{"formula": "Sn2MgO3", "sg": "Pnma", "case": "small hole polaron", "xc": "r²SCAN", "remark": "no self-trapped carrier was found", "stabilisation energy of the self-trapped state [eV]": 0.00}
{"formula": "InSc3S6", "sg": "R3", "case": "small hole polaron", "xc": "r²SCAN", "remark": "no self-trapped carrier was found", "stabilisation energy of the self-trapped state [eV]": 0.00}